{"formula": "reaction MoO₂F₂* + Si* → MoO₂F* + SiF* on Mo(110) precovered with 10.7 Si per nm²", "case": "A = 1.12 nm²", "xc": "r2SCAN+rVV10//rev-vdW-DF2", "remark": "the same calculation in rev-vdW-DF2 missed its lab check on clean surfaces' barriers; the surface itself rearranges; an adsorbed state may be short-lived", "activation energy relative to the separately adsorbed reactants [eV]": 0.44}
{"formula": "single Au atom adsorbed on Ag(100)", "xc": "r2SCAN+rVV10", "energy change upon incorporation by exchange with a surface atom [eV]": -0.067}